## GeTiO₃ in P2₁/m, no. 11
r2SCAN+rVV10 results
average distance from Ge to its 3 nearest neighbors: 2.013 Å